First-principles data

reaction Ru(chd)(CO)3* → Ru(cyclo[CH2CHCHCHCHCH])(CO)3* + H* on Ru(10-11), chd: 1,3-cyclohexadiene by r2SCAN+rVV10//rev-vdW-DF2 (remark: the same calculation in rev-vdW-DF2 missed its lab check) -> forward activation barrier from the adsorbed reactant 0.31 eV, energy of the activated complex relative to the reactant in the gas phase -4.91 eV
the reaction CH3CCH* → CH3CC* + H* on Mo(111) by rev-vdW-DF2 (remark: this method missed its lab check) -> forward activation barrier from the adsorbed reactant 0.54 eV, energy of the activated complex relative to the reactant in the gas phase -2.65 eV